Computed values

| Compound | Symmetry | Case | Functional | Remark | Result |
|---|---|---|---|---|---|
| diamond cubic silicon | Fd-3m | aluminum–indium complex (Al(Si)–In(Si)), charge -1, spin 1/2, about C3v symmetry, nucleus: In with 3 Si at 2.52 Å and 1 Al at 2.71 Å, part of the defect, 2.71 Å from the atom with the most spin | r2SCAN on HSE06 geometries | the isotropic part lacks core polarization; in a test radical the isotropic part was over 25% off the all-electron value | Fermi contact hyperfine parameter a of ¹¹⁵In -21.4 MHz; ¹¹⁵In dipolar hyperfine coupling T (A∥ = A_iso + 2T) 141 MHz |
| wurtzite aluminum nitride | - | mercury substituting for aluminum (Hg(Al)), total spin moment of 2 μB in the +1 charge state and 1 μB in the 0 charge state | HSE06 | such energies were too low in their lab check | vertical photoluminescence energy for electron capture at charge +1 4.46 eV; vertical optical transition energy for electron ionization at q = 0 5.51 eV; vertical emission energy for radiative capture of a hole by the defect in charge state 0 0.08 eV; E_opt (vertical), hole photoionization to the valence band from charge +1 1.13 eV |
| Al at the (10-12)[1-210] symmetric tilt grain boundary in hcp Ru | - | one solute atom per 0.69 nm² | GGA-PBEsol | only its sign in r2SCAN was checked against measurements | change in Griffith work of interfacial separation per solute atom (Rice-Wang, negative if embrittling), solute kept at the site where cleavage finds it -0.33 eV |
| the gas-phase reaction Al(NMe2)(OiPr)2 → Al(OiPr)2 + NMe2 | - | - | a collision-limit estimate on r2SCAN-D4//PBE0-D3(BJ) | not checked against measurements | common logarithm of an upper bound on the high-pressure-limit rate constant in s⁻¹ at 200 °C -19.2; common logarithm of an upper bound on the high-pressure-limit rate constant in s⁻¹ at 300 °C -12.4; common logarithm of an upper bound on the high-pressure-limit rate constant in s⁻¹ at 400 °C -7.6 |
| oxygen vacancy in TiN(001)/a-Ta2O5/TiN(001) stack (+5.2 O/nm²) | - | in amorphous Ta2O5, 8.6 Å from the outermost electrode layer at interface 1, site with 3 Ta nearest neighbours, areal density 8.6×10¹³ cm⁻² | HSE06 | one site in one model; includes a wider rearrangement of the stack; a lone defect's would differ; not checked against measurements | defect formation energy at the electrode Fermi level, referenced to O2 molecules 3.72 eV; scavenging energy of this site's O into the electrode onto an inner N site, the displaced N moving towards or into the interface (negative if favorable) 3.95 eV; O scavenging energy with this site's O substituting at an already empty N site in the electrode (negative = energy gain) -0.55 eV; ΔE_seg of O from this site to the nearer interface (negative = favourable) 2.63 eV |
| gas-phase reaction TiF(OH)3 → Ti(OH)3 + F | - | - | r2SCAN-D4//PBE0-D3(BJ) | - | bond dissociation energy at 298 K (as an enthalpy) 587.1 kJ/mol |
| bare Pt(111) | - | reaction Ru(tmm)(CO)3 → Ru(tmm)(CO)2* + CO* (Ru(tmm)(CO)3 = tricarbonyl(trimethylenemethane)ruthenium) at a full inhibitor layer of aniline (bound by aniline → aniline*; 1.8 per nm²), less one molecule per cell,, 1.67 nm² cell, gas at 10 Pa | transition-state theory on r2SCAN+rVV10 | not checked against measurements; with estimated vibrations | Arrhenius parameter E_a for the rate constant from the adsorbed state at 250 °C 0.28 eV; log10 of the forward prefactor in s⁻¹ at 250 °C, with the adsorbed state as the initial state 13.1; log10 of the rate constant from the adsorbed state in s⁻¹ at 250 °C 10.4; log10 of the reverse rate constant in s⁻¹ at 250 °C 7.5; log10 of the site-normalised forward rate (s⁻¹) at 250 °C, reverse step neglected 4.2 |
| Si0.5Ge0.5(100), with OH on each dimer's Si and H on its Ge, on alternate sides of the row | - | C atom (in C2H4O2; bonded to 2 O and C, and to Ge of the surface) of reacted acetic acid (inserted into a surface Ge-Si bond), coverage 0.82 per nm² | PBEsol ΔSCF on r2SCAN+rVV10 geometries | one random arrangement of the alloy; other products may be lower | C 1s binding energy (referenced to the vacuum level of the adsorbate-free surface, calibrated to one measured line) 291.80 eV |
| PF3* → PF2* + F* on Co(0001) | - | - | optB88-vdW//rev-vdW-DF2 | the same calculation in rev-vdW-DF2 missed its lab check | forward activation barrier from the adsorbed reactant 1.04 eV; saddle-point energy with respect to the gaseous reactant -0.45 eV |
| CH3NCH2(ads) on Ti5Si3(0001) with Si/Ti termination | - | - | RPBE//rev-vdW-DF2 | the same calculation in rev-vdW-DF2 missed its lab check; its magnetic state may differ from rev-vdW-DF2's; the program warned about an electronic state | adsorption energy E_ads (negative = bound) -1.59 eV; E_form (ref. CH4(g), NH3(g), H2(g)) 1.73 eV |
| monoclinic hafnium oxide | P21/c | niobium substituting for hafnium (Nb(Hf)), charge -1, spin 1, about C1 symmetry, nucleus: Hf with 7 O at 2.05 to 2.26 Å, 3.39 Å from the atom with the most spin | HSE06 | hardly checked against measurements for such a metal; the isotropic part lacks core polarization | smallest-magnitude principal value of the ¹⁷⁷Hf hyperfine tensor 3.32 MHz; intermediate-magnitude principal value of the ¹⁷⁷Hf hyperfine tensor 3.51 MHz; largest-magnitude principal value of the ¹⁷⁷Hf hyperfine tensor 3.68 MHz |
| amorphous In-Ga-Zn oxide (In:Ga:Zn = 5:1:3) | - | O atom (bonded to 1 Ga and 2 Zn; 2.67 Å from the defect) at an O vacancy holding two H (charge 0; as two H on metals; the missing O was bonded to 2 In and 1 Zn; nearest metals In at 2.1 Å, In at 2.1 Å, Zn at 2.2 Å, In at 3.2 Å and Zn at 3.2 Å) | LAK on r2SCAN geometries | such values missed their lab check; a learned potential made the glass | nuclear quadrupole coupling constant C_Q of ¹⁷O 4.83 MHz |
| α-AlF3(01-12) decorated with a single added AlF3 unit | - | reaction Al* + 3 F* + 3 SiBr4(g) → AlBr3(g) + 3 SiFBr3(g) at the added Al atom (originally bonded to 5 F), 1.92 nm² slab cell | rev-vdW-DF2//r2SCAN+rVV10 | r2SCAN+rVV10 missed its lab check on which materials etch | overall reaction energy per atom removed 2.14 eV |
| beta-silicon nitride | P63/m | iron substituting for silicon (Fe(Si)), isotropic average, defect density 1e20 cm-3, -1 charge state, 5 unpaired spins, electron-phonon scattering not included | PBEsol (partly with r2SCAN force constants) + T-matrix and Boltzmann transport | the same calculation in r2SCAN missed its lab check on dopants that give free carriers; the defect's scattering is probably a little low; leaves out scattering by the defect's spin or reorientation; this method makes the pure crystal's conductivity far too high; a defect's relative effect may be much too large | reduction in lattice thermal conductivity at room temperature 52 % |
| bare Mo(110) | - | reaction HfCl4 → HfCl3* + Cl* at a full inhibitor layer of 3-hexyne (bound by hexyne → C6H9* + ½ H2; 3.3 per nm²), less one molecule per cell,, 1.54 nm² cell, gas at 10 Pa | transition-state theory on r2SCAN+rVV10 | not checked against measurements; from a constrained structure, not a true saddle; the rate leaves out the wait in a deeper state, so may be far too fast; the top may be a constrained point on the way into the layer; with estimated vibrations | base-10 logarithm of the per-site net rate in s⁻¹ at 150 °C, assuming no competing reactions 2.9; base-10 logarithm of the per-site net rate in s⁻¹ at 250 °C, assuming no competing reactions 2.3; base-10 logarithm of the per-site net rate in s⁻¹ at 350 °C, assuming no competing reactions 2.0 |
| polar orthorhombic (Pca21) Hf0.5Zr0.5O2 with S on 3.12% of the anion sites | - | stress-free, one Hf16Zr16O62S2 SQS, monodomain, 1 = long axis, 3 = polarization direction with fluorite as the nonpolar reference | HSE06 | not checked against measurements | stiffness coefficient C11 362 GPa; stiffness coefficient C22 378 GPa; stiffness coefficient C33 364 GPa; stiffness coefficient C23 126 GPa; stiffness coefficient C13 100 GPa; stiffness coefficient C12 146 GPa |
| gaseous GaEt3 | - | name: triethylgallium (TEGa) | B2GP-PLYP-D3(BJ)//ωB97X-D3(BJ) | not checked against measurements; the ion is at best metastable | adiabatic electron affinity -0.08 eV; VDE (anion) 0.67 eV |
| Al replacing Co at the coincidence heterointerface of CoAl(110) and the Si-terminated (111) face of 3C-SiC | - | 1 antisite/0.90 nm², 8:11 surface-cell match, twist angle 12.4°, strain in SiC of 3.1% and -3.3% | r²SCAN | not checked against measurements; an idealized interface, with no sites tried inside the SiC; the host has moments that may be an artifact; may not be fully relaxed; the interface was relaxed in a higher electronic state | free-surface segregation energy of an antisite atom from a substitutional site in bulk CoAl to the CoAl fracture surface (negative if bound) -1.90 eV |
| tetragonal strontium titanate | I4/mcm | magnesium substituting for titanium (Mg(Ti)), charge -1, spin 1/2, about C1 symmetry, nucleus: O with 2 Ti at 1.90 to 2.06 Å and 4 Sr at 2.75 to 2.79 Å, 5.18 Å from the atom with the most spin | r2SCAN on HSE06 geometries | this charge is never the stable one; some of the distortion may be the host's own; in a test radical the isotropic part was over 25% off the all-electron value | isotropic ¹⁷O hyperfine constant A_iso -8.78 MHz; anisotropic ¹⁷O hyperfine coupling constant b (A∥ = a + 2b) -8.81 MHz |
| a (001) superlattice of perovskite SrTiO3 and CaHfO3 | - | 1 and 1 cation planes in turn, stress-free, space group Pc, pseudocubic axes a ≤ b | r2SCAN+rVV10 | this method missed its lab check; the cell is polar, so this may be a frozen ferroelectric's response; omits the quantum motion that keeps real SrTiO3 non-polar | a-axis soft-mode frequency 102 1/cm; soft phonon frequency for polarization along b 102 1/cm; soft-mode wavenumber along c 73 1/cm; relative contribution of the soft mode to the lattice dielectric constant along a 0.10; soft-mode fraction of the ionic dielectric constant along b 0.10; soft-mode dielectric strength normalised to the sum over all polar phonons (E ∥ c) 0.29 |
| wurtzite ZnO | - | (0001) film at +2% biaxial strain | GGA-PBEsol | the same calculation in r2SCAN+rVV10 missed its lab check | high-frequency dielectric constant perpendicular to the c axis 5.32; out-of-plane optical dielectric constant (parallel to c) 5.27 |
| amorphous SiO2 film surface with an areal OH density of 4.1/nm² | - | reaction O-[C8H11O2Si]* + Hf(NMe2)4 → O-Hf(NMe2)3* + [C8H11O2Si]NMe2 (Hf(NMe2)4 = tetrakis(dimethylamido)hafnium) at a full inhibitor layer of trimethoxy(phenyl)silane (bound by SiPh(OMe)3 + H* → SiC8H11O2* + CH4O; 2.1 per nm²), less one molecule per cell,, A = 1.45 nm², P = 10 Pa | transition-state theory on ωB97M-V//r2SCAN+rVV10 | not checked against measurements; from a constrained structure, not a true saddle; one patch of a glass that a learned potential made; the reference layer relaxed to a lower form; the slab has a lower form; with estimated vibrations | log10 of the rate constant from the adsorbed state in s⁻¹ at 250 °C 1.5 |
| amorphous Al2O3 with 7.2 OH per nm² | - | Mo(CO)6 adsorbed on a full inhibitor layer of methanesulfonic acid (bound by MeSO3H + OH* → CH3SO3* + H2O; 3.6 per nm²), 1.11 nm² cell, gas at 10 Pa | transition-state theory on HSE06-D3(BJ)//r2SCAN+rVV10 | not checked against measurements; one patch of a glass that a learned potential made; the slab has a lower form; with estimated vibrations | log₁₀ of the equilibrium fractional surface coverage of the undissociated molecule at 250 °C, reactions excluded -8.1 |
| clean W(110) surface | - | reaction [C5H7O2]* + Zr(NMe2)4 → NMe2* + [C5H7O2]Zr(NMe2)3* (Zr(NMe2)4 = tetrakis(dimethylamido)zirconium) at a full inhibitor layer of acetylacetone (enol) (bound by Hacac → C5H7O2* + ½ H2; 2.7 per nm²), in-plane cell area 1.48 nm² | r2SCAN+rVV10 | - | length of the reacting Zr–O bond in the transition-state structure 2.23 Å; length of the reacting Zr–N bond in the transition-state structure 2.82 Å; length of the reacting N–W bond in the transition-state structure 2.33 Å |
| Si44N62H26 supercell representing amorphous SiN:H with 20 at% H | - | one HF molecule, deepest energy well in a single cell, centered 2 Å from the closest atom of the undisturbed matrix, with a closest contact of 1.57 Å between H and N | rev-vdW-DF2 on r2SCAN+rVV10 geometries | not checked against measurements; the glass is a bond-switching model; for the intact gas, which may also react with the glass | energy of solution from the gas phase (negative if energetically favourable) -0.52 eV |
| S + Rb system (two neutral atoms in free space) | - | head-on impact, CM-frame energies, lowest electronic state obtained | scalar-relativistic r2SCAN | not checked against measurements | minimum internuclear distance at a collision energy of 1000 eV 0.527 Å; minimum internuclear distance at a collision energy of 3000 eV 0.3505 Å |
| N + Ag system (two neutral atoms in free space) | - | lowest state identified, negative values mean the silver end is negative | scalar-relativistic r2SCAN | - | electric dipole moment μ(r = 0.45 Å) -0.27 D; electric dipole moment μ(r = 0.5 Å) -3.68 D; electric dipole moment μ(r = 0.6 Å) -2.58 D; electric dipole moment μ(r = 0.7 Å) -2.60 D; electric dipole moment μ(r = 0.8 Å) -2.55 D; electric dipole moment μ(r = 0.9 Å) -2.25 D |
| the aqueous cleavage of the Si-F bond of Si(SiH3)3-F (a cluster model of silicon after a halogen's etch) by OH⁻ | - | no further explicit waters, etchant at 1 mol/L, associative path | ωB97M-V/C-PCM//B3LYP-D4 | this method missed its lab check; with so few waters the separated reactants lie too high, so the etchant seems too reactive | complexation free energy at 25 °C (reactant complex minus separated reactants) 22.3 kJ/mol; free energy of the adduct intermediate relative to the isolated reactants at 25 °C -108.6 kJ/mol; Gibbs free energy of TS2 (Si–F bond cleavage) relative to the separated reactants at 25 °C -76.8 kJ/mol; relative Gibbs energy of the post-reaction complex (25 °C, separated reactants as zero) -97.6 kJ/mol |
| cubic cobalt aluminide | Pm-3m | freestanding (110) thin film (t = 0.8 nm), slab of 4 atomic layers, ordered F adlayer (8.9 atoms/nm²) on the top surface, 300 K, transport along [1-10] | GGA-PBEsol | not checked against measurements | ballistic conductance normalised to width 4.53 G₀/nm; Sharvin conductance per unit area 0.439 ×10¹⁵ S/m²; ballistic conductance per area normalized to the bulk value 1.01; fraction of bulk conductivity at the same constant scattering time 0.408; ballistic conductance relative to the clean film along the same crystal direction 0.786 |
| LaCl3 (10-10) surface | - | reaction La(CO)* + 3 Cl* → La vacancy + LaCl3(CO)(g) at a top La atom (originally bonded to 8 Cl), 1.96 nm² slab cell | HSE06-D3(BJ)//r2SCAN+rVV10 | not checked against measurements | energy cost of releasing the etch product from the surface into the gas phase 5.10 eV |
| Cu2O(100) model of the Cu native oxide, with 5.6 bridging OH sites per nm² | - | reaction O-[C3H9Si]* + MoCl5 → O-MoCl4* + [C3H9Si]Cl at a full inhibitor layer of (dimethylamino)trimethylsilane (bound by SiMe3(NMe2) + H* → SiC3H9* + C2H7N; 2.8 per nm²), A = 1.43 nm², P = 10 Pa | transition-state theory on r2SCAN+rVV10 | not checked against measurements; an unconfirmed saddle; its electronic state is in doubt; the adsorbed precursor is ionized, so this holds only at about one per cell; with estimated vibrations | base-10 logarithm of the per-site net rate in s⁻¹ at 250 °C, assuming no competing reactions -12.4; base-10 logarithm of the per-site net rate in s⁻¹ at 400 °C, assuming no competing reactions -9.6; base-10 logarithm of the per-site net rate in s⁻¹ at 550 °C, assuming no competing reactions -7.7 |
| Si-N bond scission by aqueous H2SO4 in Si(NHSiH3)2F-NHSiH3 (a model cluster for Si3N4) | - | 3 further explicit waters, etchant at 1 mol/L, its parts already together, a second alternative to the lowest path found, associative path | r2SCAN-D4/SMD//B3LYP-D4 | this method missed its lab check; rough, as a constrained structure stands in for a saddle; ωB97M-V's Si-N barriers are far below those from measured etch rates | maximum Gibbs energy rise from the reactants or any minimum to a later transition state at 25 °C 38.1 kJ/mol |